Simulation summary

Calculations on the bond-breaking step CH3CH(CH3)OH* → CH3C(CH3)OH* + H* on chlorine-precovered ruthenium (0001), 5.9 Cl nm⁻² (1.02 nm² cell) with optB88-vdW//rev-vdW-DF2 (remark: the same calculation in rev-vdW-DF2 missed its lab check on clean surfaces' barriers; the barrier may be too high, as the path starts above the reactants' lowest state; the barrier may be too low, as DFT didn't follow the whole path) yield an activation barrier from the adsorbed reactant of 1.49 eV and an energy of the transition state relative to the gas-phase reactant of 0.34 eV.